NbO2I (P21/m) / HSE06+D3 / computed energy band gap 1.72 eV